First-principles data

orthorhombic barium bismuth titanate in Cmc2_1 by r²SCAN+U → shear modulus G 49 GPa, Young's modulus 122 GPa
KSr7Bi3Te3 in R3 by r²SCAN+rVV10 → shear modulus G 19 GPa, Young's modulus 48 GPa
CuGaSi2P4 in I-42m by r2SCAN → shear modulus G 64 GPa, Young's modulus 158 GPa
Cs2BaMgH6 in Fm-3m by r2SCAN → shear modulus G 16 GPa, Young's modulus 39 GPa
Rb4Ag13 in R-3m by r²SCAN+rVV10 → shear modulus G 14 GPa, Young's modulus 37 GPa
BeB31ON31 in R3m by r2SCAN → shear modulus G 388 GPa, Young's modulus 870 GPa
RaHfN2 in P4/nmm by r²SCAN+rVV10 → shear modulus G 42 GPa, Young's modulus 112 GPa
CrB-type niobium monoboride in Cmcm by r2SCAN → shear modulus G 210 GPa, Young's modulus 502 GPa
Mg3Zn11O14 in R3 by r²SCAN+rVV10 → shear modulus G 86 GPa, Young's modulus 224 GPa
Hf5Ge2B8 in P-6m2 by PBEsol → shear modulus G 163 GPa, Young's modulus 387 GPa
Li2Mg3SnP4 in P-42m by r2SCAN → shear modulus G 35 GPa, Young's modulus 87 GPa
La3IrC4 in C2/m by r²SCAN+rVV10 → shear modulus G 35 GPa, Young's modulus 94 GPa
BaCaMg4N4 in P-3m1 by r2SCAN → shear modulus G 70 GPa, Young's modulus 170 GPa
thorium ditelluride in P-3m1 by r²SCAN+rVV10 → shear modulus G 12 GPa, Young's modulus 30 GPa
NiGe(OH)6 in P2_1 by r²SCAN+U → shear modulus G 23 GPa, Young's modulus 61 GPa
HgInGaSnP4 in I-4 by r²SCAN+rVV10 → shear modulus G 38 GPa, Young's modulus 97 GPa
Gd2IrO6 in P2/c by r2SCAN → shear modulus G 68 GPa, Young's modulus 177 GPa
ZnGeO3 in C2/c by r2SCAN → shear modulus G 57 GPa, Young's modulus 153 GPa
Ca2Mg2ZrSi3O12 in I4_1/acd by r2SCAN → shear modulus G 92 GPa, Young's modulus 233 GPa
NdCuO3 in C2/m by r2SCAN → shear modulus G 56 GPa, Young's modulus 148 GPa
Zn2As2O7 in P21/c by r2SCAN → shear modulus G 40 GPa, Young's modulus 107 GPa
NaNi2AlO6 in P1 by r²SCAN+U+rVV10 → shear modulus G 45 GPa, Young's modulus 111 GPa
copper(I) perrhenate in Cmcm by r²SCAN+U+rVV10 → shear modulus G 19 GPa, Young's modulus 49 GPa
Li2HgCl4 in Fd-3m by r²SCAN+rVV10 → shear modulus G 7 GPa, Young's modulus 21 GPa